| Crystal | Space group | Method | Valence spin splitting [meV] | Valence spin splitting coefficient α [eV Å] | Conduction spin splitting [meV] | Conduction spin splitting coefficient α [eV Å] |
|---|---|---|---|---|---|---|
| Sr2GaSbO6 | P21/c | r2SCAN+SOC | 0.00 | 0.00 | 0.00 | 0.00 |
| baddeleyite TiO2 | - | r2SCAN+SOC | 0.00 | 0.00 | 0.00 | 0.00 |
| actinium zinc nitride AcZn3N3 | P63/m | r2SCAN+SOC | 0.00 | 0.00 | 0.00 | 0.00 |
| silver lead tin fluoride Ag2PbSnF8 | P2/m | r2SCAN+SOC | 0.00 | 0.00 | 0.00 | 0.00 |